Computed values

Formula  System  Method  Remark  Binding energy (positive if bound) relative to interstitial H 7.2 Å into the 4H-SiC (Fermi level at the VBM of 4H-SiC) [eV]  Binding energy (positive if bound) relative to interstitial H 7.2 Å into the 4H-SiC (Fermi level at mid-gap of 4H-SiC) [eV]  Binding energy (positive if bound) relative to interstitial H 7.2 Å into the 4H-SiC (Fermi level at the CBM of 4H-SiC) [eV]
C dangling bond (backed by three C, a C on a Si site of the top layer) with added H near the interface of SiO2 on the polar faces of 4H-SiC (model 4)  1.1 Å from the SiO2/4H-SiC(0001) Si-face interface (interface 1), on the 4H-SiC side  r²SCAN  one site in one model; a lower structure may be missing; the same calculation in HSE06 missed its lab check  1.75  4.09  2.91